With r2SCAN, we obtain for Al2PSb (Pmc21) (+1.2% uniaxial strain along [001]) a longest distance from P to its first shell of neighbours of 2.425 Å and a mean transverse strain of -0.221 %.
With r2SCAN, we obtain for HgP$_2$ (Pna2$_1$) a longest distance from P to its first shell of neighbours of 2.564 Å.